## monoclinic Ni5IrCoMn2 (Cm, monoclinic)
LAK results
remark: doubtful: it includes the strain energy of another functional's geometry
mixing energy relative to Mn2Co2Ni5 and Mn2Ir2Ni5 in the C2/m structure: -13.35 meV per atom